Calculated properties

formula  case  method  remark  result
Ga-site-doped GaN (P63mc, [Mn]/([Mn]+[Ga]) = 2.78%, N_Mn = 1.2×10²¹ cm⁻³)  ordered neutral dopants, r2SCAN lattice parameters of the pristine host, site symmetry 3m, spin-orbit coupling neglected  HSE06 on r2SCAN geometries  not checked against measurements  calculated mean position of the lowest impurity band in the majority spin channel within the gap above E_VBM 0.57 eV; calculated lower edge of the lowest majority-spin in-gap impurity band relative to the VBM 0.48 eV; calculated majority-spin lowest impurity band in the gap, top above the valence band maximum 0.62 eV; occupied fraction of the lowest majority-spin defect band in the energy gap 100 %; Mn site-projected fraction of the lowest majority-channel impurity band in the gap 39 %; share on Mn's neighbours of the lowest majority-spin impurity band in the gap 36 %
Zn-site-doped ZnO (P63mc, [Re]/([Re]+[Zn]) = 2.78%, N_Re = 1.2×10²¹ cm⁻³)  neutral dopant array, unrelaxed cell (undoped r2SCAN lattice), site symmetry 1, SOC off  HSE06 on r2SCAN geometries  not checked against measurements; another form is close in energy, and other methods may prefer it  calculated mean position of the lowest impurity band in the majority spin channel within the gap above E_VBM 0.48 eV; calculated lower edge of the lowest majority-spin in-gap impurity band relative to the VBM 0.46 eV; calculated majority-spin lowest impurity band in the gap, top above the valence band maximum 0.51 eV; occupied fraction of the lowest majority-spin defect band in the energy gap 100 %; Re site-projected fraction of the lowest majority-channel impurity band in the gap 66 %; share on Re's neighbours of the lowest majority-spin impurity band in the gap 19 %
rutile GeO2 (P42/mnm) with Mo/(Mo+Ge) = 4.17% (1.5×10²¹ cm⁻³)  periodic charge-neutral doping, pristine r2SCAN lattice constants, SOC not included  HSE06 on r2SCAN geometries  not checked against measurements  calculated mean position of the lowest impurity band in the majority spin channel within the gap above E_VBM 0.97 eV; calculated lower edge of the lowest majority-spin in-gap impurity band relative to the VBM 0.96 eV; calculated majority-spin lowest impurity band in the gap, top above the valence band maximum 0.98 eV; occupied fraction of the lowest majority-spin defect band in the energy gap 100 %; Mo site-projected fraction of the lowest majority-channel impurity band in the gap 78 %; share on Mo's neighbours of the lowest majority-spin impurity band in the gap 8 %
β-Ga2O3 (C2/m) with Te on 4.17% of the Ga sites (1.6×10²¹ cm⁻³)  periodic array of neutral dopants, site beside 6 O, at the undoped r2SCAN lattice, site symmetry m, no spin-orbit coupling  TASK on r2SCAN geometries  not checked against measurements; another form is close in energy, and other methods may prefer it  calculated mean position of the lowest impurity band in the majority spin channel within the gap above E_VBM 1.09 eV; calculated lower edge of the lowest majority-spin in-gap impurity band relative to the VBM 0.85 eV; calculated majority-spin lowest impurity band in the gap, top above the valence band maximum 1.17 eV; occupied fraction of the lowest majority-spin defect band in the energy gap 100 %; Te site-projected fraction of the lowest majority-channel impurity band in the gap 23 %; share on Te's neighbours of the lowest majority-spin impurity band in the gap 63 %
hexagonal AlN (P63mc) in which C substitutes for 1.39% of the Al (dopant concentration 6.7×10²⁰ cm⁻³)  dopants neutral and periodically arranged, cell fixed at undoped r2SCAN, Wyckoff site symmetry m, no SOC  r2SCAN  not checked against measurements; another form is close in energy, and other methods may prefer it  calculated mean position of the lowest impurity band in the majority spin channel within the gap above E_VBM 0.90 eV; calculated lower edge of the lowest majority-spin in-gap impurity band relative to the VBM 0.89 eV; calculated majority-spin lowest impurity band in the gap, top above the valence band maximum 0.92 eV; occupied fraction of the lowest majority-spin defect band in the energy gap 100 %; C site-projected fraction of the lowest majority-channel impurity band in the gap 1 %; share on C's neighbours of the lowest majority-spin impurity band in the gap 67 %